First-principles data

trigonal GeP (P$\bar{3}$m1)
functional: r2SCAN+rVV10
(ρλ)_max (worst transport axis): 37.4 ×10⁻¹⁶ Ω m²

orthorhombic Au$_3$PdSr$_2$ (Pmm2)
functional: r2SCAN
(ρλ)_max (worst transport axis): 32.2 ×10⁻¹⁶ Ω m²

rhombohedral ordered YTe$_{0.75}$S$_{0.25}$ (R$\bar{3}$m)
functional: r2SCAN+rVV10
(ρλ)_max (worst transport axis): 49.0 ×10⁻¹⁶ Ω m²

tetragonal Ir$_5$HfSc$_2$B$_2$ (P4/mbm)
functional: r2SCAN
(ρλ)_max (worst transport axis): 272 ×10⁻¹⁶ Ω m²

orthorhombic Bi$_3$In (C222)
functional: r2SCAN+rVV10
(ρλ)_max (worst transport axis): 11.7 ×10⁻¹⁶ Ω m²

orthorhombic ZnCuMg$_2$ (Cmcm)
functional: r2SCAN
(ρλ)_max (worst transport axis): 23.8 ×10⁻¹⁶ Ω m²

orthorhombic Cu$_3$BiS$_4$ (Pmn2$_1$)
functional: r2SCAN
(ρλ)_max (worst transport axis): 31.4 ×10⁻¹⁶ Ω m²

Y2Ag3 (I4/mmm)
functional: r2SCAN
(ρλ)_max (worst transport axis): 15.2 ×10⁻¹⁶ Ω m²

hexagonal AlNi$_{12}$V$_3$ (P$\bar{6}$m2)
functional: r2SCAN
(ρλ)_max (worst transport axis): 33.4 ×10⁻¹⁶ Ω m²
transport spin polarization: 41 %

orthorhombic Ir$_2$TaZr (Pmma)
functional: r2SCAN
(ρλ)_max (worst transport axis): 17.9 ×10⁻¹⁶ Ω m²

monoclinic Ga$_4$Ag$_3$Mg$_2$ (C2/m)
functional: r2SCAN
(ρλ)_max (worst transport axis): 16.2 ×10⁻¹⁶ Ω m²

trigonal Sn$_2$ScBa$_3$O$_9$ (P$\bar{3}$m1)
functional: r2SCAN
(ρλ)_max (worst transport axis): 51.0 ×10⁻¹⁶ Ω m²
transport spin polarization: -99 %